ordered CdSe0.5Te0.5 (P3m1, trigonal), (11-20) face, 11.0 Å thick film | DFT (LDA) | mean distance to the closest neighbouring atom: 2.620 Å | distance between the top and bottom atomic planes of the slab: 9.502 Å | minimum distance between any two atoms: 2.534 Å
ordered Ga0.4Al0.6As (Imm2, orthorhombic), (1 0 0) face, 8.1 Å thick film | PBE0@PBE | theoretical smallest direct gap: 2.443 eV
Pt5InP (P4/mmm), Ag substituting for In, 1 in 4 | PET-MAD-S 1.6 (machine-learned potential) | ΔE_sub: 1.7 eV
CuCo (R-3m, rhombohedral), (11-20) face, 7.4 Å thick film | DFT (PBEsol) | mean distance to the closest neighbouring atom: 2.366 Å | distance between the top and bottom atomic planes of the slab: 6.130 Å | minimum distance between any two atoms: 2.291 Å